{"compound": "a-GaZnO (Ga:Zn = 5:1)", "system": "O atom (bonded to 1 Ga and 2 Zn at 1.83 to 1.99 Å), no defects, quench #3", "method": "r²SCAN with semicore states", "remark": "such values missed their lab check; a learned potential made the glass", "¹⁷O C_Q [MHz]": 5.74}
{"compound": "amorphous In-Ga oxide (In:Ga = 1:2)", "system": "O atom (bonded to 4 Ga; 2.56 Å from the defect) at interstitial H (charge +1; as a hydroxyl; nearest metals Ga at 2.3 Å, Ga at 2.5 Å, Ga at 2.6 Å, In at 2.8 Å and In at 2.9 Å)", "method": "r2SCAN", "remark": "such values missed their lab check; a learned potential made the glass", "¹⁷O C_Q [MHz]": 2.46, "EFG asymmetry parameter η": 0.59}
{"compound": "amorphous 4:1:1 indium-gallium-zinc oxide", "system": "O atom (bonded to 1 In and 2 Zn; 2.96 Å from the defect) at an O vacancy holding one H (charge -1; as H on metal; the missing O was bonded to 3 In and 1 Zn; nearest metals In at 1.9 Å, Zn at 2.2 Å, In at 2.3 Å, In at 2.5 Å and Ga at 3.2 Å)", "method": "LAK on r²SCAN geometries", "remark": "such values missed their lab check; a learned potential made the glass; it may ionize in a larger cell; metals trap two of the electrons, and in HSE06 such forms are almost never as stable as charge +1", "¹⁷O C_Q [MHz]": 4.14}
{"compound": "a-InZnO (In:Zn = 1:5)", "system": "O atom (bonded to 4 Zn; 3.13 Å from the defect) at an O vacancy (charge 0; the missing O was bonded to 2 In and 2 Zn; nearest metals In at 1.2 Å, Zn at 2.0 Å, In at 2.5 Å, Zn at 2.7 Å and Zn at 3.6 Å)", "method": "HSE06 on r²SCAN geometries", "remark": "such values missed their lab check; a learned potential made the glass", "¹⁷O C_Q [MHz]": -1.96}
{"compound": "a-InGaZnO4 obtained at a quenching rate of 3 K ps⁻¹", "system": "O atom (bonded to 1 Ga and 2 Zn; to 1 Ga and 3 Zn without the defect; 2.35 Å from the defect) at an O vacancy holding two H (charge 0; as two H on metals; the missing O was bonded to 2 In and 2 Zn; nearest metals In at 2.0 Å, Zn at 2.0 Å, Zn at 2.2 Å, In at 2.7 Å and Ga at 3.3 Å)", "method": "r2SCAN", "remark": "such values missed their lab check; a learned potential made the glass", "¹⁷O C_Q [MHz]": 5.27, "EFG asymmetry parameter η": 0.55}
{"compound": "amorphous Ga-Zn oxide (Ga:Zn = 1:2)", "system": "O atom (neighbours Zn at 1.87 Å (which has 4 O), Zn at 1.88 Å (4 O), Zn at 1.93 Å (4 O); 2.84 Å from the defect) at an O vacancy with one H 3.9 Å away (charge -1; as H on metal; the missing O was bonded to 4 Zn; the metals nearest to the vacant site are Zn at 1.6 Å, Zn at 1.8 Å, Zn at 1.9 Å, Zn at 2.1 Å and Zn at 2.9 Å)", "method": "LAK on r²SCAN geometries", "remark": "such values missed their lab check; a learned potential made the glass; it may ionize in a larger cell; metals trap two of the electrons, and in HSE06 such forms are almost never as stable as charge +1", "¹⁷O C_Q [MHz]": 4.08, "EFG asymmetry parameter η": 0.62}
{"compound": "a-InGaO (In:Ga = 1:5)", "system": "O atom (neighbours Ga at 1.93 Å (which has 5 O), In at 2.02 Å (4 O), In at 2.11 Å (5 O); 3.42 Å from the defect) at interstitial H (charge -1; as H on metal; nearest metals In at 1.8 Å, In at 2.0 Å, Ga at 2.8 Å, Ga at 2.8 Å and In at 3.2 Å)", "method": "HSE06 on r²SCAN geometries", "remark": "such values missed their lab check; a learned potential made the glass; usually not the lowest form at this charge; includes a lasting rearrangement of the glass; the sign means little, as η is near 1", "¹⁷O C_Q [MHz]": 3.56, "EFG asymmetry parameter η": 0.94}
{"compound": "amorphous 1:4:1 indium-gallium-zinc oxide", "system": "O atom (bonded to 1 In and 2 Ga at 1.85 to 2.11 Å) (the lower in coupling of 2 such), no defects, quench #7", "method": "LAK on r²SCAN geometries", "remark": "such values missed their lab check; a learned potential made the glass", "¹⁷O C_Q [MHz]": 4.72}
{"compound": "a-GaZnO (Ga:Zn = 2:1)", "system": "O atom (bonded to 2 Ga and 1 Zn; 2.18 Å from the defect) at interstitial H (charge -1; as a hydroxyl; nearest metals Ga at 2.4 Å, Zn at 2.5 Å, Zn at 2.7 Å, Ga at 3.2 Å and Ga at 3.2 Å)", "method": "r2SCAN", "remark": "such values missed their lab check; a learned potential made the glass; metals trap two of the electrons", "¹⁷O C_Q [MHz]": 4.15, "EFG asymmetry parameter η": 0.37}
{"compound": "amorphous 2:1:2 indium-gallium-zinc oxide", "system": "O atom (bonded to 1 In and 3 Zn; 3.65 Å from the defect) at interstitial H (charge +1; as a hydroxyl; nearest metals Zn at 2.5 Å, Ga at 2.5 Å, Zn at 2.5 Å, In at 2.7 Å and In at 2.7 Å)", "method": "HSE06 on r²SCAN geometries", "remark": "such values missed their lab check; a learned potential made the glass; includes a lasting rearrangement of the glass", "¹⁷O C_Q [MHz]": -2.12}
{"compound": "a-InZnO (In:Zn = 1:3)", "system": "O atom (neighbours Zn at 2.05 Å (which has 5 O), In at 2.13 Å (6 O), In at 2.14 Å (6 O), In at 2.28 Å (6 O); 2.55 Å from the defect) at an O vacancy holding one H (charge -1; as H on metal; the missing O was bonded to 1 In and 3 Zn; nearest metals Zn at 1.3 Å, In at 2.0 Å, Zn at 2.1 Å, Zn at 2.3 Å and Zn at 3.1 Å)", "method": "LAK on r²SCAN geometries", "remark": "such values missed their lab check; a learned potential made the glass; it may ionize in a larger cell; metals trap two of the electrons, and in HSE06 such forms are almost never as stable as charge +1", "¹⁷O C_Q [MHz]": 2.49, "EFG asymmetry parameter η": 0.57}
{"compound": "amorphous In-Ga-Zn oxide (In:Ga:Zn = 3:2:1)", "system": "O atom (bonded to 3 In and 1 Zn; 3.64 Å from the defect) at an O vacancy (charge +2; the missing O was bonded to 1 In, 1 Ga and 1 Zn; nearest metals Ga at 2.1 Å, Zn at 2.1 Å, In at 2.2 Å, Ga at 3.1 Å and Ga at 3.3 Å)", "method": "r2SCAN", "remark": "such values missed their lab check; a learned potential made the glass", "¹⁷O C_Q [MHz]": 2.49, "EFG asymmetry parameter η": 0.72}
{"compound": "amorphous In-Ga-Zn oxide (In:Ga:Zn = 2:1:3)", "system": "O atom (bonded to 2 In, 1 Ga and 1 Zn at 1.88 to 2.37 Å), defect-free, quenched sample 3", "method": "r²SCAN with semicore states", "remark": "such values missed their lab check; a learned potential made the glass", "¹⁷O C_Q [MHz]": 1.40}
{"compound": "amorphous 1:2:1 indium-gallium-zinc oxide", "system": "O atom (bonded to 1 In and 2 Ga; 3.17 Å from the defect) at an O vacancy (charge 0; the missing O was bonded to 1 In and 2 Ga; nearest metals Ga at 1.6 Å, Ga at 1.6 Å, In at 2.9 Å, Ga at 3.1 Å and Zn at 3.1 Å)", "method": "HSE06 on r²SCAN geometries", "remark": "such values missed their lab check; a learned potential made the glass", "¹⁷O C_Q [MHz]": 6.05}
{"compound": "amorphous 2:3:1 indium-gallium-zinc oxide", "system": "O atom (bonded to 4 In; 2.96 Å from the defect) at an O vacancy holding one H (charge +1; as H on metal; the missing O was bonded to 1 In and 2 Ga; nearest metals Ga at 1.8 Å, In at 1.9 Å, Ga at 2.8 Å, Ga at 3.3 Å and Ga at 3.4 Å)", "method": "LAK on r²SCAN geometries", "remark": "such values missed their lab check; a learned potential made the glass", "¹⁷O C_Q [MHz]": 1.66}
{"compound": "a-InZnO (In:Zn = 1:2)", "system": "O atom (bonded to 3 Zn; to 1 In and 3 Zn without the defect; 3.32 Å from the defect) at interstitial H (charge -1; as H on metal; nearest metals Zn at 1.6 Å, In at 1.9 Å, Zn at 2.1 Å, Zn at 2.6 Å and Zn at 3.2 Å)", "method": "HSE06 on r²SCAN geometries", "remark": "such values missed their lab check; a learned potential made the glass; usually not the lowest form at this charge", "¹⁷O C_Q [MHz]": -3.36}
{"compound": "a-InGaO (In:Ga = 1:1)", "system": "O atom (bonded to 2 In and 1 Ga; 2.68 Å from the defect) at an O vacancy holding one H (charge +1; as H on metal; the missing O was bonded to 3 In and 1 Ga; nearest metals Ga at 1.9 Å, In at 2.3 Å, In at 2.6 Å, In at 2.7 Å and Ga at 3.6 Å)", "method": "r2SCAN", "remark": "such values missed their lab check; a learned potential made the glass", "¹⁷O C_Q [MHz]": 5.24, "EFG asymmetry parameter η": 0.56}
{"compound": "amorphous 5:1:3 indium-gallium-zinc oxide", "system": "O atom (bonded to 2 In and 1 Zn; to 2 In and 2 Zn without the defect; 2.79 Å from the defect) at an O vacancy holding one H (charge -1; as H on metal; the missing O was bonded to 2 In and 2 Zn; nearest metals In at 1.7 Å, In at 2.0 Å, Zn at 2.3 Å, Zn at 2.9 Å and Ga at 3.6 Å)", "method": "LAK on r²SCAN geometries", "remark": "such values missed their lab check; a learned potential made the glass; it may ionize in a larger cell; metals trap two of the electrons, and in HSE06 such forms are almost never as stable as charge +1", "¹⁷O C_Q [MHz]": 4.32}
{"compound": "a-GaZnO (Ga:Zn = 1:1)", "system": "O atom (bonded to 1 Ga and 2 Zn; 3.23 Å from the defect) at interstitial H (charge -1; as H on metal; nearest metals Zn at 1.7 Å, Ga at 1.8 Å, Zn at 3.1 Å, Zn at 3.2 Å and Ga at 3.2 Å)", "method": "HSE06 on r²SCAN geometries", "remark": "such values missed their lab check; a learned potential made the glass; usually not the lowest form at this charge", "¹⁷O C_Q [MHz]": 5.56}
{"compound": "a-InGaO (In:Ga = 2:1)", "system": "O atom (bonded to 3 In and 1 Ga; 2.83 Å from the defect) at two interstitial H from a split H2 (charge 0; as one H on metal and a hydroxyl; the metals nearest to either H are In at 1.7 Å, Ga at 2.5 Å, In at 2.7 Å, In at 2.8 Å and In at 3.0 Å)", "method": "r2SCAN", "remark": "such values missed their lab check; a learned potential made the glass", "¹⁷O C_Q [MHz]": -1.45, "EFG asymmetry parameter η": 0.61}
{"compound": "amorphous In-Ga oxide (In:Ga = 3:1)", "system": "O atom (bonded to 1 In and 2 Ga; 3.63 Å from the defect) at interstitial H (charge -1; as a hydroxyl; nearest metals Ga at 2.3 Å, Ga at 2.4 Å, In at 2.8 Å, In at 3.0 Å and In at 3.1 Å)", "method": "LAK on r²SCAN geometries", "remark": "such values missed their lab check; a learned potential made the glass; it may ionize in a larger cell; metals trap two of the electrons, and in HSE06 such forms are almost never as stable as charge +1", "¹⁷O C_Q [MHz]": 4.87}
{"compound": "amorphous Ga2O3", "system": "O atom (bonded to 3 Ga at 1.79 to 1.98 Å), no defects, quench #6", "method": "r²SCAN with semicore states", "remark": "such values missed their lab check; a learned potential made the glass", "¹⁷O C_Q [MHz]": 5.10}
{"compound": "a-InZnO (In:Zn = 2:1)", "system": "O atom (bonded to 3 In; to 3 In and 1 Zn without the defect; 3.84 Å from the defect) at interstitial H (charge -1; as a hydroxyl; nearest metals In at 2.4 Å, In at 2.7 Å, In at 2.7 Å, In at 2.8 Å and Zn at 2.8 Å)", "method": "r2SCAN", "remark": "such values missed their lab check; a learned potential made the glass; the structure isn't a minimum in HSE06; it may ionize in a larger cell; metals trap two of the electrons, and in HSE06 such forms are almost never as stable as charge +1", "¹⁷O C_Q [MHz]": -4.46, "EFG asymmetry parameter η": 0.69}
{"compound": "amorphous 1:3:6 indium-gallium-zinc oxide", "system": "O atom (bonded to 1 Ga and 3 Zn at 1.82 to 2.41 Å), no defects, quench #8", "method": "r²SCAN with semicore states", "remark": "such values missed their lab check; a learned potential made the glass", "¹⁷O C_Q [MHz]": 3.57}